DFT results

TaCo [P63/mmc] by DFT (r2SCAN) → ρλ product along the least favorable axis 19.6 ×10⁻¹⁶ Ω m², spin polarization of the current -10 %